Computed values

BEEF-vdW on rescaled rev-vdW-DF2 geometries gives a subsurface H interstitial at the Rh(211) stepped surface (adsorbate density 9.9 H nm⁻² (7/cell), lowest-energy subsurface position of the weakest-bound atom for depths down to 2.15 Å, remaining adsorbates on the surface) (remark: the same calculation in rev-vdW-DF2 missed its lab check on pure metals) an energy relative to adsorbed H of 0.54 eV.